Computed values

Q: What does DFT (PBEsol) give for AlInN2 (Cm) (biaxial ε_∥ = +1.5%, (001) plane)?
A: The lowest zone-center optical phonon frequency (negative if imaginary) is 95.38 cm⁻¹.

Q: What does DFT (PBEsol) give for wurtzite indium monoantimonide?
A: The lowest zone-center optical phonon frequency (negative if imaginary) is 28.51 cm⁻¹.

Task: estimate the DFT (PBE) result for AlGaSb2 (P-4m2).
Answer: lowest zone-center optical phonon frequency (negative if imaginary) 58.87 cm⁻¹

Task: estimate the r2SCAN meta-GGA result for InCu7O4 (C2/m).
Answer: lowest zone-center optical phonon frequency (negative if imaginary) 33.80 cm⁻¹

Task: estimate the PET-OMAD-S (machine-learned potential) result for ScPO4 (I-4).
Answer: lowest zone-center optical phonon frequency (negative if imaginary) 38.43 cm⁻¹

Task: estimate the DFT (PBE) result for rhombohedral diindium trioxide.
Answer: lowest zone-center optical phonon frequency (negative if imaginary) 117.0 cm⁻¹

Q: What does DFT (PBE) give for PtMnSi (F-43m)?
A: The lowest zone-center optical phonon frequency (negative if imaginary) is 223.1 cm⁻¹.

Q: What does PET-OMAD-S (machine-learned potential) give for hcp aluminium (P6_3/mmc)?
A: The lowest zone-center optical phonon frequency (negative if imaginary) is 145.4 cm⁻¹.

Q: What does PET-OMat-S (machine-learned potential) give for HfZr5N6 (P2/m)?
A: The lowest zone-center optical phonon frequency (negative if imaginary) is 112.0 cm⁻¹.

Task: estimate the DFT (PBEsol) result for chalcopyrite magnesium silicon diphosphide (I-42d).
Answer: lowest zone-center optical phonon frequency (negative if imaginary) 114.7 cm⁻¹

Q: What does PET-MAD-S 1.6+D3(BJ) (machine-learned potential) give for Cs2CdF2Cl2 (P4/mmm)?
A: The lowest zone-center optical phonon frequency (negative if imaginary) is 46.19 cm⁻¹.

Task: estimate the DFT (PBEsol) result for cobaltous oxide (P4_2/mmc).
Answer: lowest zone-center optical phonon frequency (negative if imaginary) 198.8 cm⁻¹